CuBiO₄ (copper bismuth oxide) (I-4, #82) by r²SCAN (remark: doubtful) -> directionally averaged hole effective mass (harmonic mean) 3.514 m_e
Li₂LaGaO₄ (lithium lanthanum gallium oxide) (I-42m, #121) by MACE-MPA-0 (machine-learned potential) -> single-crystal elastic constant C44 48.06 GPa, polycrystalline Poisson's ratio ν (Hill average) 0.310, longitudinal wave velocity of the polycrystalline aggregate 5.797 km s⁻¹, transverse sound velocity vt of the polycrystalline aggregate 3.044 km s⁻¹, Debye characteristic temperature from elastic data 443.8 K
Ta3Ru (P4/mmm) by PBEsol+DMFT -> maximum dynamically screened moment of a d shell in the paramagnetic state 0.080 μB, maximum short-time (τ = 0) d-shell moment 1.504 μB, quasiparticle mass renormalization 1.035
Ca2CuIn (P4/mmm), on the lattice of Ca2AgIn by r²SCAN (remark: doubtful) -> ⟨vF⟩ 5.118 10⁵ m/s
Cd₂Ag₂Cs₂Te₃Se (C2, #5) by LDA -> computed minimum vertical band gap 0.649 eV
Bi₃Y₃La₃Te₂Se (Cm, #8) by r²SCAN -> DOS within ~0.4 eV of EF 0.469 states/eV per atom, ω_max(Γ) of the simulation cell 155.7 cm^-1, formation energy referenced to the R3m phases of LaYBiTe and LaYBiSe 7.329 meV/atom
Lu₂TeH₄ (R-3m, #166) by r²SCAN -> directionally averaged hole effective mass (harmonic mean) 0.132 m_e, VRH shear modulus G 61.82 GPa, polycrystalline Young's modulus (Hill) 148.8 GPa, single-crystal elastic constant C11 178.1 GPa, single-crystal elastic constant C12 41.36 GPa
GaInCuKTe₄ (I-4, #82) by PET-OMAD-S (machine-learned potential) -> atomic volume 33.3 Å³/atom
TiVCo₂Bi₂ intermetallic (P-4m2, #115) by BLYP -> E_form -0.02 eV atom⁻¹
KCd₂InSe₄ (potassium cadmium indium selenide) (I-42m, #121) by r²SCAN+D3(BJ)-ATM (remark: doubtful: it relaxed to a cell whose proportions differ from the given one's by over 8%; without LO-TO splitting) -> maximum zone-center phonon frequency (no LO-TO splitting) 226 cm^-1
TiMnRhGe (F-43m) by HISS (remark: without LO-TO splitting) -> maximum zone-center phonon frequency (no LO-TO splitting) 299 cm^-1
Pb₄MgTe₂S₂Se (C2/m, #12) by PET-OMAD-S (machine-learned potential) (remark: doubtful: the cell and its end members may not have kept one structure) -> formation energy referenced to the C2/m phases of MgPb₄S₄Se and MgPb₄Te₄Se 26.60 meV/atom